First-principles data

When CsMn3O6 [C2/m] is calculated with hybrid DFT (HSE06), the theoretical Eg (direct) is 2.27 eV.
When Y2Rh3GaSi4 [P-4m2] is calculated with DFT (r2SCAN), the orbital-resolved DOS at EF for Y 4d (eV⁻¹ per Y atom) is 0.54, the orbital-resolved DOS at EF for Rh 4d (eV⁻¹ per Rh atom) is 0.40, the orbital-resolved DOS at EF for Ga 4s (eV⁻¹ per Ga atom) is 0.021, the orbital-resolved DOS at EF for Ga 4p (eV⁻¹ per Ga atom) is 0.18 and the orbital-resolved DOS at EF for Si 3p (eV⁻¹ per Si atom) is 0.28.
We ran r2SCAN+rVV10 on C26H32CaN2O14P2 [P-1] and found that its me* at 3° from a is 0.89 mₑ and its electron effective mass at 5° from the normal to the ac plane is 3.9 mₑ.
We ran DFT (r2SCAN) on Sc5Ir4Pt [P4/mmm] (remark: metallic, and in good metals electrons carry most of the heat) and found that its B/G ratio is 2.41, its compressional wave velocity is 4.79 km s⁻¹, its transverse acoustic velocity is 2.48 km s⁻¹, its average sound speed v_avg is 2.77 km s⁻¹, its Debye temperature θD is 322 K and its minimum lattice thermal conductivity is 0.83 W/(m·K).
We ran r2SCAN+rVV10 on C13H13Cl2CuN3OS [P-1] and found that its principal EFG component Vzz at the Cu site is -11.0 ×10²¹ V/m², its Cu quadrupolar asymmetry parameter ηQ is 0.62, its unsigned quadrupole coupling constant (QCC) of Cu is 58.4 MHz, its max. NQR freq. (Cu) is 31.0 MHz, its principal EFG component Vzz at the O site is 11.6 ×10²¹ V/m² and its O quadrupolar asymmetry parameter ηQ is 0.92.
We ran GW (G₀W₀@r2SCAN) on sodium hydrazinidoborane [P21/c] and found that its theoretical Eg (direct) is 7.77 eV, its QP renormalization factor Z_VBM is 0.81 and its QP renormalization factor Z_CBM is 0.86.
We ran DFT (r2SCAN) on CrIrAl2 [Fm-3m] and found that its magnetic moment per atom is 0.81 μB per atom.
We ran r2SCAN+rVV10 on niobium triselenide [Cmcm] and found that its 4d orbital population per Nb atom (occupied states) is 4.0, its 4p orbital population per Se atom (occupied states) is 4.2 and its DOS-weighted average of E − EF over occupied Se 4p states is -3.96 eV.
When Rh5Zn2GaB2 [P4/mbm] is calculated with DFT (r2SCAN), the unscreened plasma energy of the conduction electrons is 4.22 eV, the smallest principal value of unscreened ħω_p is 3.24 eV, the lowest plasmon excitation energy is 16.83 eV, the solar absorptance of an opaque sample is 44 %, the visible light transmission (VLT) through a 10 nm film is 28 % and the width of the energy range where the principal components of Re ε differ in sign is 0.00 eV.
We ran r2SCAN+rVV10 shifted to the HSE06 gap on C10H13ClN3O3P [P-1] and found that its static refractive index n(0) is 1.72, its high-frequency dielectric constant ε∞ is 2.95, its n at 589 nm is 1.76, its long-wavelength refractive-index anisotropy is 0.326, its double refraction for 589 nm light is 0.388 and its Abbe's number is 21.
When Ca2Zn5Ga [Cmcm] is calculated with DFT (r2SCAN), the ratio of absorption cross-section to particle volume for a small sphere suspended in water at wavelengths of 400 to 700 nm is 22 μm²/μm³ and the ratio of absorption cross-section to particle volume for a small sphere suspended in water at wavelengths of 700 to 1350 nm is 3.6 μm²/μm³.
We ran hybrid DFT (HSE06) on PdGa2Br4Cl4 [C2/m] and found that its theoretical band gap is 2.89 eV.
When CaBe2Ge2-type UCo2P2 is calculated with DFT (r2SCAN), the DOS-weighted average of E − EF over occupied P 3p states is -4.79 eV.
We ran DFT (r2SCAN) on CaLaON [R3m] and found that its enthalpy of formation is -2.30 eV/atom.
We ran DFT (r2SCAN) on Sc3PdPtIn3 [P-6] and found that its shear modulus μ is 44.4 GPa, its elastic modulus is 115 GPa, its Poisson's ratio ν is 0.30, its D_calc is 7.99 g cm⁻³, its incompressibility K is 94.5 GPa and its Ranganathan–Ostoja-Starzewski anisotropy index is 0.18.
When Co2Pd [P-3m1] is calculated with r2SCAN+SOC, the total spin magnetisation (μ₀M_spin) is 1.28 T.
We ran DFT (r2SCAN) on Sc2HfCo3 [P4/mmm] (remark: metallic, and in good metals electrons carry most of the heat) and found that its B/G ratio is 1.59, its compressional wave velocity is 5.25 km s⁻¹, its transverse acoustic velocity is 3.07 km s⁻¹, its average sound speed v_avg is 3.40 km s⁻¹, its Debye temperature θD is 405 K and its minimum lattice thermal conductivity is 1.0 W/(m·K).
When NbIr2Te6 [C2/m] is calculated with r2SCAN+rVV10, the 5p orbital population per Te atom (occupied states) is 4.1 and the DOS-weighted average of E − EF over occupied Te 5p states is -3.63 eV.
When C20H22AuF6N2O6Sb [P-1] is calculated with hybrid DFT (HSE06), the theoretical band gap is 3.87 eV.
When Hf2Mn2Al [P4/mbm] is calculated with DFT (r2SCAN), the average QTAIM charge of Hf is 1.15 e, the average QTAIM charge of Mn is -1.15 e and the average QTAIM charge of Al is -0.02 e.
We ran DFT (r2SCAN) on Sr2MgRh2 [P4/mbm] and found that its colour parameter L* is 76, its a* is 3, its b* (CIELAB color) is -1 and its chroma C* is 3.
When Au8Sn [Immm] is calculated with DFT (r2SCAN), the plasma frequency ωp is 6.89 eV, the Fermi-surface rms average of vF is 10.4 ×10⁵ m/s, the ρ·λ is 11.1 ×10⁻¹⁶ Ω m², the smallest intraband plasma frequency is 6.72 eV, the largest principal plasma frequency is 7.21 eV and the ρ0λ along the best axis is 9.94 ×10⁻¹⁶ Ω m².
When Rb3AuPb4 [Pmmn] is calculated with r2SCAN shifted to the HSE06 gap+SOC, the theoretical absorption onset relative to the band gap is 0.10 eV, the energy at which direct absorption first reaches 10 per micrometre is 1.15 eV, the α at 589 nm (direct transitions only) is 45 per μm and the maximum theoretical PV efficiency for a 0.5-micrometer-thick absorber (direct absorption only) is 21.1 %.
We ran r2SCAN+U on CsCr2ThO8 [P-1] and found that its enthalpy of formation is -2.42 eV/atom.